Simulation summary

H/4H-SiC(0001) (one H on every first-layer Si), butanethiol adsorbed, in-plane cell area 0.98 nm² by r2SCAN+rVV10 (remark: on the hexagonally stacked one of this polytype's two terraces) => shortest H_mol···H_surf contact 2.28 Å, net QTAIM (Bader) charge of the adsorbed species -0.01 e
amorphous Al<sub>2</sub>O<sub>3</sub> with 7.2×10¹⁴ OH/cm², H2 adsorbed on a full inhibitor layer of acetylacetone (enol) (bound by Hacac + OH* → C5H7O2* + H2O; 3.6 per nm²), in-plane cell area 1.11 nm² by r2SCAN+rVV10 (remark: one patch of a glass that a learned potential made; the slab has a lower form) => shortest H_mol···H_surf contact 2.00 Å, net QTAIM (Bader) charge of the adsorbed species 0.00 e